Simulation summary

KAg₂SbO₄ (space group P4₁22)
functional: HSE06
computed bandgap: 1.7 eV

B₁₃C₃N₁₂ (space group P3̄m1)
functional: HSE06
computed bandgap: 1.6 eV

SrCdGeS₄ (space group Ama2)
functional: r2SCAN+rVV10
computed bandgap: 2.6 eV
observed: band gap 2.6 eV (orthorhombic)

GaAl₆Sb₇ (gallium aluminum antimonide) (space group I4̄m2)
functional: HSE06 with spin-orbit coupling
computed bandgap: 1.4 eV

silicon carbide (space group P2₁)
functional: HSE06
computed bandgap: 3.2 eV
observed: SiC (α, P63mc): band gap 3.0 eV (300 K)

ZnInGaSnN4 (space group P-421m)
functional: G0W0 with spin-orbit coupling
computed bandgap: 1.2 eV

Ag2CdGeS4 (space group Pna21)
functional: HSE06
computed bandgap: 2.0 eV
observed: band gap 2.32 eV (orthorhombic, Pna2_1)

Hg₆SiAs₂S₂F₆ (space group P3m1)
functional: G0W0 with spin-orbit coupling
computed bandgap: 3.1 eV

NaBa₄Lu₃H₆O₆ (space group R3̄)
functional: DD-RSH-CAM with spin-orbit coupling
computed bandgap: 5.9 eV

Ba₃Si₆O₁₂N₂ (space group P3̄)
functional: r2SCAN
computed bandgap: 5.3 eV
observed: optical gap 5.25 eV (powder, Tauc plot with exponent 1/2, diffuse reflectance)

Co₄AgSb₁₂ (cobalt silver antimonide) (space group Im3̄)
functional: r2SCAN
computed bandgap: 0.0 eV

BaCaH₄ (barium calcium hydride) (space group P2₁/m)
functional: DD-RSH-CAM with spin-orbit coupling
computed bandgap: 4.0 eV